DFT results

* a free-standing (001) film of 6 cation layers cut from polar orthorhombic (Pca21) Hf0.5Zr0.5O2, polar axis c, Hf and Zr in alternate planes, 1×2 cell, with 2 × (OH⁻ added on the positive face and H⁺ added on the negative face), doped with 2 Lu for Hf and 1 O vacancy per 53 Å² cell, dopants in the outermost cation layer at the polarization's negative face: r²SCAN on r²SCAN+rVV10 geometries (remark: the same calculation in r2SCAN+rVV10 missed its lab check; includes a rearrangement of a face with the dopants in the middle) E(Lu at site) − E(Lu at mid-film), negative if favorable -0.168 eV per Lu